reaction NbH3Cp2* → NbH2Cp2* + H* on Si-terminated NbSi2(10-12); rev-vdW-DF2 (remark: the surface itself rearranges); stretched Nb-H bond length in the TS geometry (bond breaking) 2.72 Å; rigid-slab imaginary frequency at the first-order saddle point, given as a positive number 564 cm⁻¹; Q_ads^TS (Bader, net) -1.16 e; E_ZPE(TS) − E_ZPE(IS) -0.11 eV